According to HSE06 on r2SCAN+rVV10 geometries, Lu-doped wurtzite GaN with Lu on 16.7% of cation sites ((0001) film with ε_xx = ε_yy = +3% in the film plane, one Ga40Lu8N48 SQS supercell, all dipoles reversed together via the layered hexagonal structure) has a calculated energy gap (at the transition state) of 2.51 eV. At the HSE06 on r2SCAN+rVV10 geometries level, polar orthorhombic (Pca21) Hf0.5Zr0.5O2 with Y on 6.25% of the cation sites and compensating vacancies on 1.56% of the O sites ((001) film, -1% biaxial strain, Hf15Zr15Y2O63 SQS cell, homogeneous polarization switching via the tetragonal phase) shows a calculated energy gap (at the transition state) of 5.31 eV. According to HSE06 on r2SCAN+rVV10 geometries, Er-doped monoclinic Hf0.5Zr0.5O2 (P21/c) with Er on 18.8% of cation sites and charge-compensating vacancies on 4.69% of O sites (fully relaxed, single Hf13Zr13Er6O61 SQS) (remark: not checked against measurements; 4f levels left out) has a calculated energy gap (counting any defect levels) of 5.19 eV. According to HSE06 on r2SCAN+rVV10 geometries, anatase TiO2 with 1 Ca for Ti and 2 Ta for Ti in 8 formula units (lowest arrangement found, stress-free, space group P1) (remark: not checked against measurements) has a calculated energy gap of 3.64 eV. At the r2SCAN meta-GGA level, Pb-doped monoclinic ZrO2 (P21/c) with Pb on 3.12% of cation sites and charge-compensating vacancies on 1.56% of O sites (fully relaxed, single Zr31PbO63 SQS) (remark: not checked against measurements) shows a calculated energy gap (counting any defect levels) of 3.29 eV. At the HSE06 on r2SCAN+rVV10 geometries level, Mo:ZrO2, tetragonal P42/nmc, 12.5% cation-site substitution with 6.25% cation-site vacancies as charge compensation (fully relaxed, single Zr26Mo4O64 SQS) (remark: not checked against measurements; the tetragonal cell is distorted, and is tetragonal only on average) shows a calculated energy gap (counting any defect levels) of 3.70 eV. According to HSE06 on r2SCAN+rVV10 geometries, the P21/c monoclinic phase of ZrO2 with Ge dopants occupying 6.25% of cation sites (lattice-matched to the polar phase's (001) plane under -1% biaxial strain, own minimum-energy orientation, cation disorder from a single Zr30Ge2O64 SQS) (remark: not checked against measurements) has a calculated energy gap (counting any defect levels) of 4.98 eV. According to DFT (PBEsol), polar orthorhombic (Pca21) HfO2 with Ti on 6.25% of the cation sites (clamped to the polar phase's (111) plane at 0% biaxial strain, in its own lowest orientation, one quasi-random Hf30Ti2O64 cell) (remark: not checked against measurements) has a calculated energy gap (counting any defect levels) of 3.01 eV. According to HSE06 on r2SCAN+rVV10 geometries, Lu-doped wurtzite Al0.67Sc0.33N with Lu on 8.33% of cation sites (zero stress, single Al28Sc16Lu4N48 SQS, lowest-energy unconstrained switching path found, 48 f.u. reversed) has a calculated energy gap (at the transition state) of 3.32 eV. At the HSE06 on r2SCAN+rVV10 geometries level, wurtzite Al0.67Sc0.33N with B on 16.7% of the cation sites ((0001) film at 0% biaxial strain, one quasi-random Al24Sc16B8N48 cell) (remark: this method missed its lab check) shows a calculated energy gap (counting any defect levels) of 3.39 eV. According to DFT-LDA, wurtzite AlN with Ca on 25% of the cation sites and Si on 25% of the cation sites (stress-free, one quasi-random Al24Ca12Si12N48 cell) (remark: the same calculation in HSE06 missed its lab check) has a calculated energy gap (counting any defect levels) of 2.24 eV. At the DFT (PBEsol) level, perovskite (SrTiO3)_4 containing 3 substitutional Ba at Sr positions (lowest arrangement found, (001) film at +1% biaxial strain, space group Pmm2) (remark: not checked against measurements; for one orientation of the dopants) shows a calculated energy gap of 2.15 eV. According to HSE06 on r2SCAN+rVV10 geometries, polar orthorhombic (Pca21) Hf0.5Zr0.5O2 with Ga on 6.25% of the cation sites and compensating vacancies on 1.56% of the O sites ((111) layer biaxially strained by +2%, one Hf15Zr15Ga2O63 quasirandom cell, no configurational averaging) (remark: not checked against measurements) has a calculated energy gap (counting any defect levels) of 5.06 eV. According to DFT (PBEsol), HfO2 in the orthorhombic Pbcn structure with 3.12% Mn on the cation sublattice and 1.56% charge-compensating vacancies on the O sublattice (fully relaxed, single Hf31MnO63 SQS) (remark: not checked against measurements) has a calculated energy gap (counting any defect levels) of 1.15 eV. According to r2SCAN+rVV10, polar orthorhombic (Pca21) ZrO2 ((101) film, ε_xx = ε_yy = -3%) (remark: not checked against measurements) has a calculated energy gap of 4.40 eV. At the HSE06 on r2SCAN+rVV10 geometries level, polar orthorhombic (Pca21) ZrO2 with La on 6.25% of the cation sites and compensating vacancies on 1.56% of the O sites, with the dopants filling adjacent cation planes in turn, normal to the polar phase's b axis (stress-free, Zr30La2O63 cell, uniform polarization reversal through the tetragonal structure) shows a calculated energy gap (at the transition state) of 5.21 eV.